Ga4Al2PAs5 (P3m1), Zn substituting for Ga (site 4 of 4), 1 in 12 / DFT-PBEsol / lattice constant a 3.956 Å / lattice constant c 19.70 Å / mean distance from the doped site to its 4 nearest neighbours 2.426 Å / change in volume per atom -0.275 %
calcite-type scandium orthoborate, point defect Ge$_{B}$, site fraction 1/6 / DFT-PBE / lattice constant a 4.878 Å / lattice constant c 15.47 Å / mean distance from the doped site to its 3 nearest neighbours 1.815 Å / change in volume per atom 3.242 %
Mg$_2$Zn$_3$O$_5$ (#8), point defect Au$_{Mg}$ (site 2 of 2), 16.7% Au doping / DFT-r2SCAN / lattice constant a 10.85 Å / lattice constant b 3.249 Å / lattice constant c 8.003 Å / mean distance from the doped site to its 4 nearest neighbours 2.250 Å / change in volume per atom 2.018 %
trichromium silicide (#225), point defect Mo$_{Cr}$ (next to 4 Cr and 4 Si), site fraction 1/24 / DFT-PBEsol / lattice constant a 5.666 Å / mean distance from the doped site to its 8 nearest neighbours 2.520 Å / change in volume per atom 1.440 %
TaMoAs2I2 (Cm) / PBE+D3(BJ) / lattice constant a 12.86 Å / lattice constant b 3.489 Å / lattice constant c 6.058 Å / density 8.419 g/cm³ / mean distance to the nearest neighbour 2.626 Å / β of the conventional cell 99.02 °
FeNiB$_2$ (#31) / DFT-PBEsol / lattice constant a 3.071 Å / lattice constant b 5.117 Å / lattice constant c 3.938 Å / density 7.309 g/cm³ / mean distance to the nearest neighbour 1.961 Å / shortest distance between two atoms 1.851 Å
Ge$_3$Si$_3$N$_8$ (#6), point defect O$_{N}$ (site 7 of 8), site fraction 1/16 / DFT-r2SCAN / lattice constant a 7.821 Å / lattice constant b 3.025 Å / lattice constant c 7.864 Å / mean distance from the doped site to its 3 nearest neighbours 1.850 Å / change in volume per atom 1.546 %
SrGeMoO6 (P312) / DFT-PBE / lattice constant a 5.151 Å / lattice constant c 5.405 Å / density 4.709 g/cm³ / mean distance to the nearest neighbour 1.996 Å / shortest distance between two atoms 1.924 Å
Sb4Se3Te3 (P-1), P substituting for Se (6-fold site), 1 in 9 / PBE+D3(BJ) / lattice constant a 4.142 Å / lattice constant b 7.133 Å / lattice constant c 9.889 Å / mean distance from the doped site to its 6 nearest neighbours 2.867 Å / change in volume per atom -2.065 %
germanium / DFT-PBE / lattice constant a 5.761 Å [experimental value: a = 5.658 Å (diamond)]
MgLu2S4 (I41/amd), Au substituting for Mg, 1 in 4 / DFT-PBEsol / lattice constant a 7.635 Å / mean distance from the doped site to its 4 nearest neighbours 2.461 Å / change in volume per atom -0.406 %
zinc monoxide, point defect Cl$_{O}$, site fraction 1/18 / DFT-PBE / lattice constant a 3.315 Å / lattice constant c 5.377 Å / mean distance from the doped site to its 4 nearest neighbours 2.428 Å / change in volume per atom 3.790 %